Relaxed structures from a DFT study of O2 adsorbed on Ru(0001) precovered with 1.9 Me-amd per nm²

They can include metastable forms and reference structures, such as a clean host or a free molecule. Learned potentials proposed many of the starting structures, and made any amorphous part.

A slab (C12H27N6O2Ru100), relaxed in rev-vdW-DF2 with the first 50 atoms held:
147
Lattice="13.5531 0 0 -6.7765 11.7373 0 0 0 25" pbc="T T F"
Ru 0 1.565 6
Ru 2.711 1.565 6
Ru 5.421 1.565 6
Ru 8.132 1.565 6
Ru 10.842 1.565 6
Ru -1.355 3.912 6
Ru 1.355 3.912 6
Ru 4.066 3.912 6
Ru 6.777 3.912 6
Ru 9.487 3.912 6
Ru -2.711 6.26 6
Ru 0 6.26 6
Ru 2.711 6.26 6
Ru 5.421 6.26 6
Ru 8.132 6.26 6
Ru -4.066 8.607 6
Ru -1.355 8.607 6
Ru 1.355 8.607 6
Ru 4.066 8.607 6
Ru 6.776 8.607 6
Ru -5.421 10.955 6
Ru -2.711 10.955 6
Ru 0 10.955 6
Ru 2.711 10.955 6
Ru 5.421 10.955 6
Ru 1.355 0.782 8.138
Ru 4.066 0.782 8.138
Ru 6.777 0.782 8.138
Ru 9.487 0.782 8.138
Ru 12.198 0.782 8.138
Ru 0 3.13 8.138
Ru 2.711 3.13 8.138
Ru 5.421 3.13 8.138
Ru 8.132 3.13 8.138
Ru 10.843 3.13 8.138
Ru -1.355 5.477 8.138
Ru 1.355 5.477 8.138
Ru 4.066 5.477 8.138
Ru 6.777 5.477 8.138
Ru 9.487 5.477 8.138
Ru -2.711 7.825 8.138
Ru 0 7.825 8.138
Ru 2.711 7.825 8.138
Ru 5.421 7.825 8.138
Ru 8.132 7.825 8.138
Ru -4.066 10.172 8.138
Ru -1.355 10.172 8.138
Ru 1.355 10.172 8.138
Ru 4.066 10.172 8.138
Ru 6.777 10.172 8.138
Ru 0 1.564 10.281
Ru 2.709 1.566 10.278
Ru 5.427 1.563 10.283
Ru 8.123 1.561 10.28
Ru 10.85 1.562 10.28
Ru -1.348 3.91 10.263
Ru 1.352 3.906 10.253
Ru 4.059 3.91 10.282
Ru 6.775 3.914 10.26
Ru 9.485 3.917 10.278
Ru -2.721 6.263 10.278
Ru 0.007 6.264 10.276
Ru 2.708 6.258 10.266
Ru 5.414 6.264 10.271
Ru 8.141 6.26 10.281
Ru -4.07 8.605 10.274
Ru -1.354 8.616 10.27
Ru 1.353 8.609 10.268
Ru 4.069 8.597 10.267
Ru 6.777 8.604 10.279
Ru -5.417 10.952 10.273
Ru -2.719 10.958 10.27
Ru -0.014 10.958 10.282
Ru 2.711 10.953 10.254
Ru 5.429 10.965 10.274
Ru 4.044 0.812 12.323
Ru 9.486 0.829 12.319
Ru 8.129 3.125 12.319
Ru 10.847 3.133 12.319
Ru -0.002 3.187 12.323
Ru 2.708 3.166 12.318
Ru 5.402 3.156 12.331
Ru -1.371 5.454 12.32
Ru 4.101 5.452 12.344
Ru 6.727 5.463 12.32
Ru -2.653 7.832 12.318
Ru 5.422 7.79 12.326
Ru 6.754 10.14 12.314
Ru -4.061 10.169 12.315
Ru 1.348 0.783 12.399
Ru 6.777 0.764 12.406
Ru 12.21 0.793 12.398
Ru 1.363 5.518 12.404
Ru 9.484 5.485 12.411
Ru -0.012 7.743 12.384
Ru 8.13 7.812 12.399
Ru 4.036 10.103 12.357
Ru -1.35 10.176 12.382
Ru 1.439 10.196 12.363
Ru 2.7 7.857 12.543
O 1.285 6.992 13.769
O 2.733 9.508 13.788
N 6.672 0.575 14.481
N 12.404 0.726 14.474
N 1.178 0.81 14.474
N 9.369 5.663 14.491
N 8.198 7.676 14.474
N -1.192 10.255 14.455
H 10.35 0.316 14.591
H 3.256 0.542 14.611
H 10.698 4.051 14.649
H -2.485 8.609 14.606
H 7.462 9.637 14.592
H 7.271 2.574 14.659
C 0.013 0.821 15.134
C 8.723 6.642 15.142
C -0.558 11.227 15.122
C 7.575 8.751 15.244
C -1.73 9.133 15.223
C 11.176 0.609 15.26
C 2.413 0.852 15.255
C 7.202 1.672 15.291
C 10.022 4.633 15.298
H -0.949 8.396 15.485
H 2.639 1.87 15.623
H 6.565 8.477 15.602
H 8.218 1.455 15.672
H 10.896 1.568 15.735
H 9.296 3.925 15.739
H 4.471 11.562 16.033
H 2.391 0.151 16.11
H 6.542 1.919 16.14
H -2.911 5.065 16.103
H 8.196 9.064 16.103
H -2.247 9.467 16.141
C 0.016 0.948 16.642
C 8.577 6.576 16.646
C -0.34 11.082 16.612
H -0.153 10.034 16.872
H 0.522 11.668 16.946
H 12.631 1.375 17.01
H 0.835 1.594 16.978
H 8.577 5.54 17.001
H 7.639 7.041 16.97
H -6.629 11.701 17.125
H 9.405 7.102 17.153
H -1.22 11.42 17.186

A slab (C12H27N6O2Ru100), relaxed in rev-vdW-DF2 with the first 50 atoms held:
147
Lattice="13.5531 0 0 -6.7765 11.7373 0 0 0 25" pbc="T T F"
Ru 0 1.565 6
Ru 2.711 1.565 6
Ru 5.421 1.565 6
Ru 8.132 1.565 6
Ru 10.842 1.565 6
Ru -1.355 3.912 6
Ru 1.355 3.912 6
Ru 4.066 3.912 6
Ru 6.777 3.912 6
Ru 9.487 3.912 6
Ru -2.711 6.26 6
Ru 0 6.26 6
Ru 2.711 6.26 6
Ru 5.421 6.26 6
Ru 8.132 6.26 6
Ru -4.066 8.607 6
Ru -1.355 8.607 6
Ru 1.355 8.607 6
Ru 4.066 8.607 6
Ru 6.776 8.607 6
Ru -5.421 10.955 6
Ru -2.711 10.955 6
Ru 0 10.955 6
Ru 2.711 10.955 6
Ru 5.421 10.955 6
Ru 1.355 0.782 8.138
Ru 4.066 0.782 8.138
Ru 6.777 0.782 8.138
Ru 9.487 0.782 8.138
Ru 12.198 0.782 8.138
Ru 0 3.13 8.138
Ru 2.711 3.13 8.138
Ru 5.421 3.13 8.138
Ru 8.132 3.13 8.138
Ru 10.843 3.13 8.138
Ru -1.355 5.477 8.138
Ru 1.355 5.477 8.138
Ru 4.066 5.477 8.138
Ru 6.777 5.477 8.138
Ru 9.487 5.477 8.138
Ru -2.711 7.825 8.138
Ru 0 7.825 8.138
Ru 2.711 7.825 8.138
Ru 5.421 7.825 8.138
Ru 8.132 7.825 8.138
Ru -4.066 10.172 8.138
Ru -1.355 10.172 8.138
Ru 1.355 10.172 8.138
Ru 4.066 10.172 8.138
Ru 6.777 10.172 8.138
Ru 10.859 1.549 10.277
Ru -0.028 1.563 10.273
Ru 2.724 1.57 10.279
Ru 5.431 1.564 10.278
Ru 8.122 1.561 10.271
Ru -1.346 3.91 10.265
Ru 1.361 3.92 10.266
Ru 4.064 3.906 10.278
Ru 6.769 3.91 10.262
Ru 9.489 3.92 10.272
Ru -2.705 6.255 10.276
Ru -0.001 6.264 10.267
Ru 2.713 6.261 10.27
Ru 5.423 6.257 10.283
Ru 8.129 6.26 10.272
Ru -4.066 8.608 10.256
Ru -1.355 8.612 10.272
Ru 1.355 8.608 10.255
Ru 4.071 8.604 10.264
Ru 6.777 8.608 10.272
Ru -5.427 10.937 10.281
Ru -2.706 10.947 10.274
Ru 0 10.957 10.29
Ru 2.714 10.954 10.265
Ru 5.422 10.965 10.283
Ru 1.391 0.742 12.297
Ru 4.047 0.797 12.315
Ru 5.413 3.145 12.33
Ru -1.386 5.471 12.32
Ru 4.095 5.479 12.332
Ru 6.783 5.468 12.332
Ru 9.494 5.529 12.338
Ru -2.715 7.796 12.322
Ru 0.001 7.822 12.307
Ru 2.729 7.84 12.31
Ru 5.425 7.762 12.326
Ru 8.139 7.796 12.323
Ru -4.055 10.158 12.32
Ru 1.38 10.158 12.315
Ru 6.73 0.764 12.433
Ru 9.454 0.847 12.365
Ru 2.681 3.132 12.38
Ru 8.174 3.131 12.365
Ru 0.058 3.157 12.351
Ru 10.779 3.17 12.393
Ru 1.36 5.506 12.383
Ru 6.764 10.129 12.403
Ru -1.355 10.167 12.401
Ru 4.059 10.159 12.374
Ru 12.223 0.804 12.517
O 9.504 2.337 13.743
O 12.169 1.033 14.247
N 1.411 3.042 14.197
H 1.791 0.928 14.263
N 4.179 10.121 14.443
N 6.481 0.637 14.507
N 1.349 5.346 14.461
N 6.502 9.948 14.466
N -1.24 10.244 14.476
H -1.709 8.208 14.626
H -5.039 9.395 14.619
H 2.083 10.069 14.577
H 1.591 7.403 14.713
H 7.563 2.417 14.786
C 1.429 1.766 14.922
C 1.257 4.152 15.001
C 5.337 10.116 15.111
C -0.899 11.359 15.138
C 2.954 10.373 15.192
H 0.435 1.478 15.296
C 6.835 1.802 15.322
C 1.294 6.53 15.314
C -1.73 9.111 15.259
C 7.704 9.755 15.276
H 2.835 11.449 15.421
H 5.951 2.432 15.534
H -2.774 9.248 15.596
H 2.185 1.772 15.729
H 0.269 6.714 15.684
H -5.503 10.697 15.743
H -1.094 8.913 16.141
H 7.561 8.994 16.063
H 2.902 9.786 16.126
H 1.986 6.451 16.169
H 7.303 1.505 16.276
C 0.961 3.961 16.464
H 0.201 3.179 16.594
C 5.316 10.323 16.608
C -1.231 11.489 16.61
H 5.219 0.773 16.839
H 0.586 4.88 16.922
H -2.033 10.804 16.901
H 4.631 11.144 16.856
H 1.861 3.644 17.015
H 6.303 10.585 16.997
H 4.969 9.42 17.136
H -0.356 11.275 17.247

A slab (C12H27N6O2Ru100), relaxed in rev-vdW-DF2 with the first 50 atoms held:
147
Lattice="13.5531 0 0 -6.7765 11.7373 0 0 0 25" pbc="T T F"
Ru 0 1.565 6
Ru 2.711 1.565 6
Ru 5.421 1.565 6
Ru 8.132 1.565 6
Ru 10.842 1.565 6
Ru -1.355 3.912 6
Ru 1.355 3.912 6
Ru 4.066 3.912 6
Ru 6.777 3.912 6
Ru 9.487 3.912 6
Ru -2.711 6.26 6
Ru 0 6.26 6
Ru 2.711 6.26 6
Ru 5.421 6.26 6
Ru 8.132 6.26 6
Ru -4.066 8.607 6
Ru -1.355 8.607 6
Ru 1.355 8.607 6
Ru 4.066 8.607 6
Ru 6.776 8.607 6
Ru -5.421 10.955 6
Ru -2.711 10.955 6
Ru 0 10.955 6
Ru 2.711 10.955 6
Ru 5.421 10.955 6
Ru 1.355 0.782 8.138
Ru 4.066 0.782 8.138
Ru 6.777 0.782 8.138
Ru 9.487 0.782 8.138
Ru 12.198 0.782 8.138
Ru 0 3.13 8.138
Ru 2.711 3.13 8.138
Ru 5.421 3.13 8.138
Ru 8.132 3.13 8.138
Ru 10.843 3.13 8.138
Ru -1.355 5.477 8.138
Ru 1.355 5.477 8.138
Ru 4.066 5.477 8.138
Ru 6.777 5.477 8.138
Ru 9.487 5.477 8.138
Ru -2.711 7.825 8.138
Ru 0 7.825 8.138
Ru 2.711 7.825 8.138
Ru 5.421 7.825 8.138
Ru 8.132 7.825 8.138
Ru -4.066 10.172 8.138
Ru -1.355 10.172 8.138
Ru 1.355 10.172 8.138
Ru 4.066 10.172 8.138
Ru 6.777 10.172 8.138
Ru -0.006 1.569 10.267
Ru 2.709 1.566 10.278
Ru 5.425 1.565 10.271
Ru 8.128 1.558 10.275
Ru 10.848 1.556 10.279
Ru -1.35 3.906 10.266
Ru 1.358 3.899 10.271
Ru 4.055 3.908 10.285
Ru 6.776 3.91 10.262
Ru 9.488 3.913 10.275
Ru -2.723 6.26 10.279
Ru 0.001 6.257 10.276
Ru 2.714 6.254 10.27
Ru 5.412 6.261 10.272
Ru 8.135 6.256 10.28
Ru -4.074 8.602 10.272
Ru -1.359 8.616 10.274
Ru 1.355 8.611 10.27
Ru 4.071 8.6 10.268
Ru 6.779 8.61 10.282
Ru -5.42 10.948 10.277
Ru -2.714 10.955 10.279
Ru -0.013 10.957 10.284
Ru 2.715 10.953 10.259
Ru 5.429 10.955 10.261
Ru 1.349 0.756 12.329
Ru 4.036 0.776 12.319
Ru 9.515 0.822 12.323
Ru 12.19 0.778 12.343
Ru -0.023 3.134 12.33
Ru 5.457 3.13 12.314
Ru 8.129 3.115 12.316
Ru 10.865 3.106 12.33
Ru -1.377 5.449 12.318
Ru 6.759 5.455 12.31
Ru -2.662 7.823 12.317
Ru 5.441 7.806 12.322
Ru -4.072 10.192 12.323
Ru 6.746 10.196 12.326
Ru 6.78 0.765 12.406
Ru 2.709 3.136 12.397
Ru 4.095 5.445 12.39
Ru 1.318 5.542 12.361
Ru 9.477 5.482 12.409
Ru -0.013 7.743 12.376
Ru 8.134 7.811 12.406
Ru 4.045 10.131 12.393
Ru -1.35 10.177 12.385
Ru 1.437 10.192 12.355
Ru 2.648 7.862 12.502
O 1.281 6.98 13.78
O 2.736 9.487 13.779
N 6.728 0.557 14.481
N 2.908 3.257 14.467
N 4.027 5.3 14.456
N 9.373 5.639 14.486
N 8.211 7.658 14.484
N -1.184 10.264 14.454
H 1.607 1.62 14.649
H 4.685 7.289 14.583
H -2.543 8.677 14.609
H 7.38 2.536 14.688
H 10.085 3.675 14.664
H 6.86 9.253 14.655
C 3.54 4.245 15.117
C 8.883 6.701 15.139
C -0.506 11.209 15.117
C 4.602 6.397 15.231
C -1.759 9.161 15.221
C 7.36 1.605 15.28
C 2.323 2.182 15.27
C 10.005 4.585 15.28
C 7.618 8.74 15.27
H 8.407 1.355 15.539
H -1.007 8.388 15.465
H 3.087 1.461 15.619
H -2.523 4.856 15.593
H 5.619 6.158 15.597
H -5.187 9.502 15.562
H 1.763 2.57 16.137
H 3.959 6.689 16.078
H -2.247 9.509 16.149
H 6.798 1.819 16.206
H 9.409 4.325 16.173
H 7.106 8.369 16.174
C 3.723 4.154 16.616
C 9.11 6.827 16.631
C -0.232 11.032 16.595
H -0.143 9.969 16.846
H 3.825 3.111 16.937
H 4.618 4.696 16.938
H -3.481 6.384 16.917
H -4.437 7.875 16.946
H 0.706 11.519 16.879
H 2.859 4.585 17.149
H 8.323 6.309 17.206
H -1.038 11.46 17.214

A slab (C12H27N6O2Ru100), relaxed in rev-vdW-DF2 with the first 50 atoms held:
147
Lattice="13.5531 0 0 -6.7765 11.7373 0 0 0 25" pbc="T T F"
Ru 0 1.565 6
Ru 2.711 1.565 6
Ru 5.421 1.565 6
Ru 8.132 1.565 6
Ru 10.842 1.565 6
Ru -1.355 3.912 6
Ru 1.355 3.912 6
Ru 4.066 3.912 6
Ru 6.777 3.912 6
Ru 9.487 3.912 6
Ru -2.711 6.26 6
Ru 0 6.26 6
Ru 2.711 6.26 6
Ru 5.421 6.26 6
Ru 8.132 6.26 6
Ru -4.066 8.607 6
Ru -1.355 8.607 6
Ru 1.355 8.607 6
Ru 4.066 8.607 6
Ru 6.776 8.607 6
Ru -5.421 10.955 6
Ru -2.711 10.955 6
Ru 0 10.955 6
Ru 2.711 10.955 6
Ru 5.421 10.955 6
Ru 1.355 0.782 8.138
Ru 4.066 0.782 8.138
Ru 6.777 0.782 8.138
Ru 9.487 0.782 8.138
Ru 12.198 0.782 8.138
Ru 0 3.13 8.138
Ru 2.711 3.13 8.138
Ru 5.421 3.13 8.138
Ru 8.132 3.13 8.138
Ru 10.843 3.13 8.138
Ru -1.355 5.477 8.138
Ru 1.355 5.477 8.138
Ru 4.066 5.477 8.138
Ru 6.777 5.477 8.138
Ru 9.487 5.477 8.138
Ru -2.711 7.825 8.138
Ru 0 7.825 8.138
Ru 2.711 7.825 8.138
Ru 5.421 7.825 8.138
Ru 8.132 7.825 8.138
Ru -4.066 10.172 8.138
Ru -1.355 10.172 8.138
Ru 1.355 10.172 8.138
Ru 4.066 10.172 8.138
Ru 6.777 10.172 8.138
Ru -2.715 10.96 10.248
Ru 5.41 1.548 10.261
Ru 0.006 1.552 10.268
Ru 2.704 1.568 10.284
Ru 8.136 1.561 10.265
Ru 10.851 1.557 10.268
Ru -1.347 3.921 10.284
Ru 1.367 3.906 10.27
Ru 4.055 3.921 10.273
Ru 6.79 3.92 10.271
Ru 9.468 3.922 10.286
Ru -2.712 6.257 10.27
Ru -0.005 6.255 10.271
Ru 2.708 6.259 10.26
Ru 5.424 6.256 10.276
Ru 8.128 6.255 10.274
Ru -4.067 8.613 10.264
Ru -1.358 8.601 10.271
Ru 1.361 8.602 10.277
Ru 4.064 8.613 10.274
Ru 6.78 8.605 10.281
Ru 2.715 10.949 10.258
Ru 5.423 10.949 10.261
Ru -5.423 10.954 10.273
Ru 0 10.962 10.267
Ru 4.097 0.728 12.313
Ru 12.222 0.789 12.312
Ru 10.828 3.077 12.302
Ru 5.404 3.154 12.287
Ru 4.071 5.506 12.323
Ru 6.772 5.5 12.334
Ru 2.749 7.781 12.335
Ru 5.417 7.819 12.344
Ru 8.106 7.829 12.33
Ru 4.066 10.133 12.321
Ru -4.052 10.176 12.307
Ru 6.767 10.15 12.331
Ru 1.365 0.792 12.402
Ru 6.772 0.848 12.368
Ru 9.509 0.759 12.368
Ru 2.735 3.104 12.398
Ru 8.105 3.085 12.377
Ru -0.035 3.167 12.369
Ru 1.289 5.49 12.374
Ru 9.518 5.489 12.381
Ru -2.76 7.827 12.38
Ru 0.028 7.906 12.385
Ru 1.325 10.122 12.373
Ru -1.297 10.181 12.382
Ru -1.371 5.441 12.511
O 0.076 4.661 13.77
O -0.002 9.416 13.777
N 7.359 1.958 14.206
N -2.82 5.403 14.223
H 10.395 3.296 14.316
H 5.741 3.352 14.305
N 9.336 0.766 14.45
N 1.498 0.939 14.48
N 2.597 2.993 14.468
N -2.794 7.711 14.456
H 3.761 4.733 14.639
H 11.265 0.021 14.715
H -3.205 9.743 14.71
H -5.918 10.687 14.651
C 6.263 2.599 14.946
C 8.241 1.242 14.994
C 10.759 4.133 14.962
C -2.678 6.53 15.014
C 1.944 2.026 15.124
C 3.053 4.144 15.245
C 10.32 0.078 15.279
H 5.506 1.881 15.303
H -1.784 3.877 15.321
C -2.782 8.908 15.292
C -5.826 11.584 15.284
H 2.217 4.818 15.506
H 3.232 10.777 15.497
H -1.749 9.196 15.557
H 13.496 0.077 15.676
H 6.642 3.209 15.787
H 10.039 4.139 15.8
H -5.164 11.322 16.129
H 10.514 0.614 16.224
H 3.581 3.842 16.168
H -3.393 8.777 16.2
C 7.901 0.992 16.44
H 6.835 0.747 16.54
C -2.36 6.37 16.477
C 1.696 2.184 16.608
H -1.615 5.575 16.614
H 8.478 0.156 16.846
H 1.43 3.223 16.839
H -1.948 7.294 16.893
H 0.88 1.542 16.953
H 8.094 1.881 17.064
H -3.254 6.096 17.06
H 2.594 1.935 17.199

A slab (C12H27N6O2Ru100, net moment 1.6 μB), relaxed in rev-vdW-DF2 with the first 50 atoms held:
147
Lattice="13.5531 0 0 -6.7765 11.7373 0 0 0 25" pbc="T T F"
Ru 0 1.565 6
Ru 2.711 1.565 6
Ru 5.421 1.565 6
Ru 8.132 1.565 6
Ru 10.842 1.565 6
Ru -1.355 3.912 6
Ru 1.355 3.912 6
Ru 4.066 3.912 6
Ru 6.777 3.912 6
Ru 9.487 3.912 6
Ru -2.711 6.26 6
Ru 0 6.26 6
Ru 2.711 6.26 6
Ru 5.421 6.26 6
Ru 8.132 6.26 6
Ru -4.066 8.607 6
Ru -1.355 8.607 6
Ru 1.355 8.607 6
Ru 4.066 8.607 6
Ru 6.776 8.607 6
Ru -5.421 10.955 6
Ru -2.711 10.955 6
Ru 0 10.955 6
Ru 2.711 10.955 6
Ru 5.421 10.955 6
Ru 1.355 0.782 8.138
Ru 4.066 0.782 8.138
Ru 6.777 0.782 8.138
Ru 9.487 0.782 8.138
Ru 12.198 0.782 8.138
Ru 0 3.13 8.138
Ru 2.711 3.13 8.138
Ru 5.421 3.13 8.138
Ru 8.132 3.13 8.138
Ru 10.843 3.13 8.138
Ru -1.355 5.477 8.138
Ru 1.355 5.477 8.138
Ru 4.066 5.477 8.138
Ru 6.777 5.477 8.138
Ru 9.487 5.477 8.138
Ru -2.711 7.825 8.138
Ru 0 7.825 8.138
Ru 2.711 7.825 8.138
Ru 5.421 7.825 8.138
Ru 8.132 7.825 8.138
Ru -4.066 10.172 8.138
Ru -1.355 10.172 8.138
Ru 1.355 10.172 8.138
Ru 4.066 10.172 8.138
Ru 6.777 10.172 8.138
Ru 0.002 1.569 10.28
Ru 2.707 1.556 10.264
Ru 5.422 1.565 10.256
Ru 8.13 1.568 10.274
Ru 10.841 1.569 10.26
Ru -1.36 3.897 10.267
Ru 1.357 3.913 10.267
Ru 4.071 3.899 10.27
Ru 6.783 3.905 10.275
Ru 9.485 3.916 10.283
Ru -2.724 6.267 10.276
Ru 0.012 6.268 10.273
Ru 2.689 6.266 10.281
Ru 5.433 6.267 10.279
Ru 8.137 6.256 10.274
Ru -4.069 8.606 10.27
Ru -1.359 8.606 10.281
Ru 1.355 8.604 10.277
Ru 4.059 8.607 10.27
Ru 6.772 8.603 10.28
Ru -5.423 10.954 10.284
Ru -2.709 10.954 10.273
Ru 0.001 10.951 10.281
Ru 2.709 10.955 10.266
Ru 5.424 10.954 10.268
Ru 1.344 0.747 12.335
Ru 4.078 0.746 12.324
Ru 6.769 0.759 12.329
Ru 9.486 0.782 12.309
Ru 12.214 0.81 12.328
Ru 5.439 3.126 12.315
Ru 10.868 3.081 12.32
Ru 4.089 5.439 12.294
Ru -1.375 5.502 12.289
Ru 6.749 5.491 12.319
Ru 0.004 7.846 12.338
Ru 8.109 7.841 12.333
Ru -2.704 7.856 12.332
Ru -4.07 10.174 12.344
Ru -1.352 10.164 12.346
Ru 1.328 10.177 12.332
Ru 6.807 10.176 12.337
Ru 2.727 3.095 12.374
Ru 8.141 3.138 12.409
Ru 0.013 3.15 12.386
Ru 1.307 5.442 12.382
Ru 9.468 5.477 12.407
Ru 2.738 7.833 12.395
Ru 5.386 7.812 12.386
Ru 4.058 10.196 12.379
N 0.613 4.34 14.211
N 4.068 7.743 14.203
H -1.38 5.134 14.288
H 3.767 5.617 14.29
N 2.588 3.143 14.45
N 8.257 3.285 14.486
N 9.343 5.346 14.477
N 4.068 10.05 14.456
H 7.569 1.308 14.64
H 10.526 0.365 14.695
H 4.157 1.779 14.68
H -3.009 7.061 14.65
C 4.071 6.472 14.944
C 1.614 3.82 15.013
C -0.495 4.96 14.951
C 4.156 8.864 15.01
C 8.714 4.362 15.139
C 7.699 2.193 15.286
C 3.599 2.506 15.292
C -3.721 6.48 15.261
C 4.067 11.24 15.303
H -0.223 5.934 15.39
H 5.057 6.226 15.366
H 9.017 7.169 15.547
H 6.71 2.447 15.707
H 4.322 3.243 15.682
H -0.897 4.284 15.727
H 3.309 6.465 15.743
H 5.081 11.465 15.681
H 8.374 1.9 16.109
H 3.146 1.961 16.136
H -3.188 6.158 16.173
H 3.37 11.14 16.15
C 1.574 4.034 16.504
C 4.349 8.701 16.493
C 8.515 4.488 16.632
H 5.003 7.853 16.726
H 1.154 5.016 16.753
H 2.576 3.973 16.942
H 8.26 5.519 16.905
H 4.785 9.602 16.937
H 0.94 3.273 16.991
H 7.703 3.85 16.992
H 3.384 8.51 16.994
H 9.433 4.217 17.181
O 5.1 4.542 17.651
O 5.513 5.689 17.973
